Computed values

r2SCAN + T-matrix and Boltzmann transport gives the N_O defect in rutile germanium dioxide [P4₂/mnm] (neutral defect, S = 1/2, directionally averaged) (remark: this method missed its lab check; leaves out scattering by the defect's spin or reorientation) a lattice thermal conductivity at room temperature for a defect concentration of 1 × 10¹⁷ cm⁻³ of 53.5 W/m·K, a kL (300 K, defect conc. 1e18 cm⁻³) of 53.5 W/m·K, a phonon thermal conductivity at room temperature and a defect density of 1 × 10¹⁹ cm⁻³ of 53.4 W/m·K, a lattice heat conductivity for 1 × 10²⁰ defects per cubic centimetre at room temperature of 52.1 W/m·K and a lattice thermal conductivity at room temperature for a defect concentration of 1 × 10²¹ cm⁻³ of 44.0 W/m·K. r2SCAN + T-matrix and Boltzmann transport gives As on Zn's site in wurtzite ZnO [P63mc] (charge +3, no free-carrier scattering, 1e20 defects/cm³, averaged over directions) (remark: this method missed its lab check on dopants that give free carriers; the defect's scattering is probably a little low) a reduction in lattice thermal conductivity at room temperature of 46 % and a Δ(1/κ) at room temperature of 18 m K/kW. PBE0-D3(BJ)/SMD//B3LYP-D4 predicts that Si-Si bond cleavage in Si(SiH₃)(OH)₂-SiH₃ (a cluster model of silicon) by H₃PO₄ in aqueous solution (3 more waters included explicitly, 1 mol dm⁻³ etchant, proceeds directly with no adduct) (remark: this method missed its lab check) has a Gibbs energy change ΔG for forming the prereaction complex from the separated reactants at 25 °C of 8.9 kJ/mol, a Gibbs free energy of the transition state (Si–O formation, Si–Si cleavage and 3 H transfers) relative to the separated reactants at 25 °C of 89.5 kJ/mol and a relative Gibbs energy of the post-reaction complex (25 °C, separated reactants as zero) of -81.4 kJ/mol. r2SCAN+rVV10//rev-vdW-DF2 gives the surface reaction Si₃H₈* → SiH₃SiH₂SiH₂* + H* on the Ni-terminated δ-Ni₂Si(100) surface (axes b < a < c) (remark: the same calculation in rev-vdW-DF2 missed its lab check; an adsorbate has partly split; the barrier may be too low, as DFT didn't follow the whole path; it probably has a faster way to split) a reaction barrier measured from the adsorbed reactant of 0.02 eV.